r2SCAN+SOC gives tetragonal ScGeS [P4/nmm] (on the lattice of YGeS) a density of states within about 0.2 eV of the Fermi energy of 0.350 states/eV per atom.

HSE06+D3(BJ) gives Sn2PtS4Se2 [P3m1] (remark: without LO-TO splitting) an ω_max(Γ) of 365 cm-1.

DFT (PBEsol) gives tetragonal TaFeRh2 [P4/mmm] (remark: without LO-TO splitting) an ω_max(Γ) of 243 cm-1.

HSE12s predicts that SrNiSiGe2 [Fmm2] has a density of states within about 0.4 eV of the Fermi energy of 0.274 states/eV per atom and a mixing energy relative to SrNiSi3 and SrNiGe3 in the I4mm structure of 14.72 meV atom⁻¹.

HSE12s gives monoclinic IrAgCu3 [Cm] (remark: without LO-TO splitting) an ω_max(Γ) of 226 cm-1.

hybrid DFT (HSE06) gives orthorhombic Cu2SiS3 [Cmc21] (-2% uniaxial strain along [100]) a calculated band gap of 2.4 eV. Measurements on unstrained Cu2SiS3 (phase not stated) find a band gap of 2.56 eV.

DFT (PBEsol) predicts that rhombohedral MgCN2 (magnesium cyanamide) [R-3m] has an ε(0) of 8.

DFT (r2SCAN) gives GaAlNAs [P3m1] (remark: without LO-TO splitting) an ω_max(Γ) of 720 cm-1.

hybrid DFT (HSE06) predicts that CaMgGe [P4/nmm] has a C33 of 89.72 GPa, a C44 of 39.34 GPa, a polycrystalline Poisson's ratio ν (Hill average) of 0.186, a longitudinal sound velocity vl (polycrystalline) of 5.603 km s⁻¹, a polycrystalline transverse sound velocity of 3.479 km s⁻¹ and an elastic Debye temperature θD of 396.9 K.

PET-OMat-S (machine-learned potential) gives monoclinic Fe2CoNi5 [P2/m] a volume of 11 Å³ per atom.

DFT (PBEsol) predicts that tetragonal CdSiP2 (cadmium silicon phosphide) [I-42d] (+2% biaxial strain in the (100) plane) has an elastic strain energy of 5.897 meV atom⁻¹ and a ⟨σ∥⟩ (tension positive) of 2.221 GPa.

DFT (LDA) gives Tl5Br3I2 [C2/m] a formation energy from the elements of -0.9 eV per atom.